Calculations on the Σ7 (321) symmetric tilt boundary about [-111] in CsCl-type RuAl with cobalt in place of aluminum (1.0 solute atoms per nm²) with RPBE (remark: not checked against measurements) yield a minimum E_seg with respect to an equivalent bulk RuAl site (negative if bound) of -0.44 eV.